First-principles data

Crystal	Case	Theory	Remark	Log10 of the uptake rate on Cu(111) over that on SiOCH (250 °C)	Log10 of the uptake rate on Cu(111) over that on SiOCH (350 °C)
bare Cu(111) versus methylated amorphous SiO2 (a model of SiOCH), with 2.8 Si-CH3 and 1.4 OH per nm²	initial uptake of bis(ethylcyclopentadienyl)ruthenium after the inhibitor (dimethylamino)trimethylsilane (100 Pa; a layer with a one-molecule gap in each cell wherever it stays, which leaves SiOCH with none), precursor at 10 Pa	transition-state theory on r2SCAN+rVV10 (no better than guessing on published processes)	this method missed its lab check on sticking probabilities; first steps on ideal surfaces, not a film's selectivity; one patch of a glass that a learned potential made; the slab may have a lower form; this approach missed its lab check on selectivity; uptake on Cu(111) may be too high; uptake on SiOCH may be too high	15.8	12.6